Task: estimate the r²SCAN result for V2Fe3Al in P4/mmm.
Answer: formation energy per atom -0.14 eV/atom

Task: estimate the PBEsol result for NbW in Fd-3m.
Answer: resistivity ρ at 300 K 4.6 μΩ·cm

Q: What does PBEsol give for ordered AlAs0.5Sb0.5 in P3m1 ((10-10) in-plane biaxial strain of -1.2%)?
A: The unit-cell parameter c is 6.806 Å, the density ρ is 4.064 g/cm3, the mean nearest-neighbour distance is 2.504 Å, the shortest center-to-vertex distance in the Sb coordination polyhedron is 2.600 Å, the distance from Sb to its farthest first-shell neighbor is 2.647 Å and the strain perpendicular to the (10-10) plane is 0.837 %.

Task: estimate the PBEsol result for TiTaGe2 in Pmmm.
Answer: density ρ 9.791 g/cm3, mean nearest-neighbour distance 2.756 Å, lattice parameter along the a axis 3.351 Å, b lattice parameter 3.372 Å, unit-cell parameter c 5.614 Å and mean bond length between the Ge site and its 12 nearest neighbours 2.867 Å

Task: estimate the HSE06 result for Al4NP2Sb in P3m1.
Answer: formation energy per atom -0.42 eV/atom

Q: What does LDA give for In5NP2As2 in R3m (at 1 GPa)?
A: The volume is 23.6 A^3/atom.

Task: estimate the HSE06 result for C15 TiCo2 (shear strain of +3.6% between the [001] and [110] directions).
Answer: calculated Eg 0.00 eV

Q: What does SevenNet-l3i5 (machine-learned potential) give for ScLa2 in C2/c?
A: The formation energy per atom is 0.05 eV/atom.

Q: What does PBEsol+DMFT give for MoAlSb in I4mm?
A: The long-time d-shell moment in the paramagnet (maximum over sites) is 0.093 Bohr magnetons, the maximum instantaneous local moment of a d shell is 1.712 Bohr magnetons and the mass enhancement factor is 1.083.

Task: estimate the PET-MAD-S 1.6 (machine-learned potential) result for cubic TiAl3 ((001) in-plane biaxial strain of +1%).
Answer: lowest q = 0 optical phonon frequency ν_opt (minus sign if imaginary) 273.8 1/cm

Q: What does PBEsol give for Mg2ZnO3 in P4/nmm (under uniaxial strain of -1.5% in the [100] direction)?
A: The energy relative to the unstrained structure is 1.900 meV atom⁻¹ and the applied uniaxial stress (σ > 0 for tension) is -4.274 GPa.

Task: estimate the PET-OMAD-S+D3(BJ) (machine-learned potential) result for KLi2P in R-3m.
Answer: C44 11.84 GPa, Voigt-Reuss-Hill Poisson ratio ν_VRH 0.161, longitudinal sound speed in the polycrystalline material 5.559 km/s, transverse elastic wave velocity in the polycrystal 3.533 km/s and elastic Debye temperature θD 426.4 K

Q: What does SevenNet-l3i5 (machine-learned potential) give for Tl2NiBr5 in I4mm (remark: doubtful: it relaxed to a cell whose proportions differ from the given one's by over 8%; without LO-TO splitting)?
A: The highest phonon wavenumber at q = 0 (without LO–TO splitting) is 236 1/cm.

Q: What does AM05 give for Rb2HfCl4Br2 in I4/mmm (remark: doubtful: it includes the strain energy of another functional's geometry)?
A: The formation energy per atom is -1.85 eV/atom.

Q: What does PBEsol give for CdAl4P4Se in R3m?
A: The lowest q = 0 optical phonon frequency ν_opt (minus sign if imaginary) is 39.05 1/cm, the average high-frequency dielectric constant is 8.209, the n∞ (orientational average) is 2.865 and the birefringence Δn (ne − no) is 0.070.

Task: estimate the r²SCAN result for ordered Ba0.5Ca0.5S in P63/mmc.
Answer: lattice parameter along the a axis 4.217 Å, unit-cell parameter c 14.30 Å, density ρ 3.641 g/cm3 and mean nearest-neighbour distance 2.965 Å

Task: estimate the PBEsol result for wurtzite MgSe (under uniaxial strain of -0.75% in the [11-20] direction).
Answer: energy relative to the unstrained structure 0.196 meV atom⁻¹ and applied uniaxial stress (σ > 0 for tension) -0.309 GPa

Task: estimate the PET-MAD-S 1.6 (machine-learned potential) result for SrPbF6 in P312 (remark: without LO-TO splitting).
Answer: highest phonon wavenumber at q = 0 (without LO–TO splitting) 539 1/cm

Q: What does PET-OMat-S+D3(BJ) (machine-learned potential) give for MgZnO2 in P-6m2?
A: The volume is 11.3 A^3/atom.

Task: estimate the HSE06 result for ScBiS3 in R3c (under uniaxial strain of -0.8% in the [1-100] direction).
Answer: calculated Eg 2.42 eV

Q: What does SevenNet-0 (machine-learned potential) give for YSc2Ga2N5 in I4/mmm?
A: The lowest q = 0 optical phonon frequency ν_opt (minus sign if imaginary) is -142.5 1/cm.

Q: What does r²SCAN give for rock-salt TaC in Fm-3m (under uniaxial strain of +4.5% in the [110] direction) (remark: doubtful)?
A: The energy relative to the unstrained structure is 31.36 meV atom⁻¹.

Q: What does r2SCAN+D3(BJ) give for InAsSb2Se2Te4 in Pm?
A: The formation energy per atom is -0.19 eV/atom.

Task: estimate the r2SCAN+D3(BJ) result for AuPS2 in Pm.
Answer: electron effective mass m* 0.35 mₑ